Compound; Space group; Theory; E_f [eV/atom]
intermetallic Ca2Mg3Pd; R-3m; GGA-PBEsol; -0.28
intermetallic BaAgZn2; R-3m; PET-OMAD-S (machine-learned potential); -0.18
InAsS3Se; P1; r²SCAN; -0.32
TiWS2Te2; P3m1; vdW-DF2; -0.63